Calculated properties

- B2CSe, two-dimensional (2D) nanosheet: HSE06@PBE (remark: doubtful) CBM depth below vacuum 2.78 eV
- CGeSi4 in Imm2, #44, (010) face, 5.4 Å slab: DFT-PBEsol work function φ 5.11 eV
- ordered Sn0.25Si0.25Ge0.5 in R3m, #160, (11-20) face, H-terminated 6.3 Å slab: DFT (LDA) ionisation energy 4.61 eV
- GaAlS3 in C2/m, #12, (001) face, 13.8 Å slab: DFT-PBE ionisation energy 6.49 eV
- ScTaB4 in Pmmm, #47, P dopant on a B site (PB) (site 1 of 2), P doping level: 12.5%: DFT-PBEsol a-axis length 3.151 Å, cell parameter along the b axis 3.420 Å, lattice parameter c 5.475 Å, average distance from the dopant site to its 3 nearest neighbors 1.943 Å, lattice volume change on a per-atom basis 6.327 %
- ordered TiGe0.5Si1.5 in C2, #5, (100) face, 8.5 Å slab: DFT-r2SCAN electronic density of states near the Fermi level (within about 0.2 eV) 0.416 states/eV per atom
- Si2C3 in C2/m, #12, (001) face, 12.7 Å slab: DFT (LDA) (remark: doubtful: it includes the strain energy of another functional's geometry) surface energy σ 1.70 J/m2
- In4Al2PSb5 in P3m1, #156, Te dopant on a Sb site (TeSb) (site 1 of 5), 1 out of 15: DFT (LDA) (remark: doubtful) total magnetic moment per cell 0.498 μ_B, largest atomic spin magnetic moment 0.110 μ_B
- 1T-HfS2 in P-3m1, P substituting for S, 1 in 18: r²SCAN+D3(BJ) energy of substitution 3.07 eV
- SnPb3Se4 in Pm-3m: PET-OMAD-S (machine-learned potential) V/N 27.9 Å³/atom
- Li4Cd2PbSn in R-3m, #166: DFT-PBE (remark: doubtful) electronic density of states near the Fermi level (within about 0.4 eV) 0.293 states/eV per atom
- ordered NbAs0.5P0.5 in Imm2, #44, (100) face, 5.0 Å slab: DFT (LDA) mean NN distance 2.454 Å, slab thickness between the outermost nuclei 3.573 Å, minimum atomic pair distance r_min 2.344 Å